We ran DFT-r2SCAN on Sc6CuSe2 (space group P-62m) and found that its interband part of Im ε(ω) at a photon energy of 3 eV is 9.8 and its interband part of Im ε(ω) at a photon energy of 5 eV is 7.1.
We ran DFT-r2SCAN on Li6Au5Zn (space group C2/m) and found that its interband part of Im ε(ω) at a photon energy of 3 eV is 5.1 and its interband part of Im ε(ω) at a photon energy of 5 eV is 2.9.
We ran r2SCAN+rVV10 on ScPTe (space group Pmmn) and found that its interband part of Im ε(ω) at a photon energy of 0.5 eV is 9.2, its interband part of Im ε(ω) at a photon energy of 0.75 eV is 7.9, its interband part of Im ε(ω) at a photon energy of 1 eV is 10, its interband part of Im ε(ω) at a photon energy of 1.25 eV is 8.6, its interband part of Im ε(ω) at a photon energy of 1.5 eV is 5.9 and its interband part of Im ε(ω) at a photon energy of 2 eV is 5.2.
When CaNi2Si2 (space group P4/nmm) is calculated with DFT-r2SCAN, the interband part of Im ε(ω) at a photon energy of 3 eV is 7.1 and the interband part of Im ε(ω) at a photon energy of 5 eV is 7.3.
We ran DFT-r2SCAN on Zr4NbNi5Sn5 (space group R3m) and found that its interband part of Im ε(ω) at a photon energy of 3 eV is 23 and its interband part of Im ε(ω) at a photon energy of 5 eV is 11.
When HfMoSb4 (space group Cm) is calculated with DFT-r2SCAN, the interband part of Im ε(ω) at a photon energy of 3 eV is 21 and the interband part of Im ε(ω) at a photon energy of 5 eV is 14.
When Pd4Ag3Zn (space group I4/mmm) is calculated with DFT-r2SCAN, the interband part of Im ε(ω) at a photon energy of 0.5 eV is 26, the interband part of Im ε(ω) at a photon energy of 0.75 eV is 17, the interband part of Im ε(ω) at a photon energy of 1 eV is 25, the interband part of Im ε(ω) at a photon energy of 1.25 eV is 28, the interband part of Im ε(ω) at a photon energy of 1.5 eV is 25 and the interband part of Im ε(ω) at a photon energy of 2 eV is 18.
We ran DFT-r2SCAN on Hf2BiSb (space group P4mm) and found that its interband part of Im ε(ω) at a photon energy of 3 eV is 15 and its interband part of Im ε(ω) at a photon energy of 5 eV is 12.